Calculated properties

According to DFT (PBEsol), the band of the rock of NH2 bonded to Hf and Si (mixed with the Si-N stretch of NH2 bonded to Hf and Si; one mode per cell) at the reacting site before the step N-HfCl(NH2)2* + NH3 → N-Hf(NH2)3* + HCl (earlier: HfCl4 binds at N-H and loses Cl as HCl, then NH3 replaces the grafted group's Cl with NH2, releasing HCl (twice)) on β-Si₃N₄(0001) with 6.0 NH₂/nm² and 6.0 NH/nm² (1.5 nm² supercell) (remark: such values missed their lab check in r2SCAN+rVV10; less sure, as it couples to atoms that were held) has a harmonic frequency of 820 cm⁻¹. According to HSE06 hybrid DFT, a Sn atom occupying a Ga lattice site adjacent to interstitial F in Ga1 N1 (charge +1, spin 1/2, about C1 symmetry, nucleus: F with 1 Ga at 1.90 Å, 1 N at 2.16 Å and 1 Sn at 2.23 Å, part of the defect, 2.16 Å from the atom with the most spin) has a site spin magnetisation (Voronoi-cell integration) of 0.061 electrons, a l = 0 projected spin population in the atom's PAW sphere of 0.003 electrons and a site-projected net spin of p character (PAW sphere) of 0.051 electrons. According to HSE06 hybrid DFT, As on Si's site next to vanadium (V, which isn't a vacancy) on Si's site in 4H-SiC (P63mc) (4H polytype, charge +1, spin 1/2, on the hexagonal site of Si and the quasi-cubic site of Si, about Cs symmetry, nucleus: Si with 4 C at 1.87 to 1.89 Å, 3.11 Å from the atom with the most spin, mean of 2 alike) has a site spin magnetisation (Voronoi-cell integration) of 0.004 electrons, a l = 0 projected spin population in the atom's PAW sphere of 0.001 electrons and a site-projected net spin of p character (PAW sphere) of 0.002 electrons. At the HSE06 hybrid DFT level, a C atom occupying an O lattice site adjacent to a Sn atom occupying a Hf lattice site in monoclinic HfO₂ (O site type: 3 × Hf at mean 2.08 Å, spin polarization 2 μB at q = 0 and 1 μB at q = -1, metastable minimum used for q = -1) (remark: one charge is never the lowest (negative U); the spin is unsure; the host also self-traps holes; such values missed their lab check) shows a PL FWHM (0 K, hole capture, initial charge -1) of 0.50 eV. At the HSE06 on r2SCAN geometries level, an O atom (bonded to 2 Ga and 1 Zn; 3.57 Å from the defect) at interstitial H (charge -1; as a hydroxyl; nearest metals Ga at 2.3 Å, Zn at 2.4 Å, Ga at 2.6 Å, Ga at 3.1 Å and Zn at 3.2 Å) in gallium zinc oxide (amorphous, 5 Ga per 1 Zn) (remark: such values missed their lab check; a learned potential made the glass; metals trap two of the electrons; the sign means little, as η is near 1) shows a ¹⁷O quadrupole coupling constant (C_Q) of 4.93 MHz. At the rev-vdW-DF2//r2SCAN+rVV10 level, the reaction H2S(g) → S(surface) + H2(g) on S-adsorbed Mo(211) (θ = 2.1 S/nm², initially adsorbate-free surface) (surface unit cell of 0.97 nm²) (remark: r2SCAN+rVV10 missed its lab check; r2SCAN+rVV10's magnetism here may be an artefact) shows a mean energy of reaction for building up this coverage from zero of -2.82 eV. At the r2SCAN-D4//ωB97X-D3(BJ) level, the reactant complex of the gas-phase abstraction Sc(Me-amd)Cp2 + H → Sc(CH3NC(CH3)NCH2)Cp2 + H2 (doublet; Me-amd: N,N'-dimethylacetamidinate) (remark: not checked against measurements) shows an enthalpy at 298 K with respect to the infinitely separated reactants of -0.2 kJ mol⁻¹. At the r2SCAN+rVV10 level, antipolar orthorhombic (Pbca) ZrO2 with Y on 6.25% of the cation sites and H on 3.12% of the anion sites (stress-free, one quasi-random Zr30Y2O62H2 cell) shows a volume per cation of 33.91 Å³.